First-principles data

## rhombohedral SrBiFeNbO$_6$ (R3, #146), -2.25% biaxial strain in the (0001) plane
rSCAN results
largest local magnetic moment (spin contribution): 3.636 Bohr magnetons

## trigonal CrTi$_2$SiC$_4$ (P3m1, #156)
DFT (PBEsol) results
largest local magnetic moment (spin contribution): 1.690 Bohr magnetons